DFT results

AlInSe₂ (#123) by r²SCAN → density 5.428 g/cm³, mean distance to the nearest neighbour 2.831 Å, mean distance from In to its 6 nearest neighbours 2.841 Å, mean distance from Al to its 6 nearest neighbours 2.841 Å
Ag2GeSiSe4 (Fmm2) by r²SCAN → density 5.272 g/cm³, mean distance to the nearest neighbour 2.414 Å, lattice constant a 7.482 Å, lattice constant b 9.207 Å, lattice constant c 11.57 Å, mean distance from the Se site to its 4 nearest neighbours 2.582 Å
V₆IrAl (#200) by r²SCAN → density 8.080 g/cm³, mean distance to the nearest neighbour 2.432 Å, lattice constant a 4.760 Å, mean distance from the V site to its 14 nearest neighbours 2.766 Å
CuFe₂IO₆ (#146) by HSE06 → density 5.640 g/cm³, mean distance to the nearest neighbour 1.926 Å, lattice constant a 5.401 Å, lattice constant c 13.92 Å, mean distance from the Cu site to its 6 nearest neighbours 2.441 Å